DFT results

| crystal | space group | method | result |
|---|---|---|---|
| Cu1 La2 Sn2 | C2/m, no. 12 | r²SCAN | average volume per atom 27.2 A^3/atom |
| Ni4 V1 Zn3 | P4/mmm, no. 123 | r²SCAN | absorptive part of the interband relative permittivity at 3 eV 12; absorptive part of the interband relative permittivity at 5 eV 8.7 |
| Ac1 O6 Rh1 Ru1 | P312, no. 149 | r²SCAN | saturation magnetic polarisation Js 0.19 T; spin polarization at EF 100 % |
| Hf1 Hg1 Se2 | R-3m, no. 166 | r2SCAN+rVV10 | splitting of the top two valence bands 0.12 eV |